Simulation summary

Pt-Al compound Pt2Al3 (P-3m1, #164), Al–Pt exchange defect, charge: 0 by r²SCAN -> site-exchange energy for two neighboring atoms 2.70 eV
Mg-Ni-Cu compound MgNi4Cu (F-43m, #216), Cu–Mg exchange defect, charge: 0 by r²SCAN -> site-exchange energy for two neighboring atoms 0.16 eV
ordered Mg0.25Zn0.75O (Pmn2_1, #31), Mg–Zn exchange defect, charge: 0 by r²SCAN -> site-exchange energy for two neighboring atoms 0.02 eV
Mo15S19 (P63/m), Mo and S on each other's sites, charge: 0 by r²SCAN (remark: ends as another defect, in which an exchanged atom lies far from the site that it was given) -> site-exchange energy for two neighboring atoms 3.77 eV